Simulation summary

With r²SCAN, we obtain for YMg$_{2}$CuAu$_{4}$ (#166) a colour CIELAB (L*) of 84, a colour CIELAB (a*) of 6, a colour CIELAB (b*) of 9 and a colour CIELAB (C*) of 11.
With r²SCAN, we obtain for Nb$_{3}$InC (#63) a colour CIELAB (L*) of 76, a colour CIELAB (a*) of 2, a colour CIELAB (b*) of 0.00 and a colour CIELAB (C*) of 2.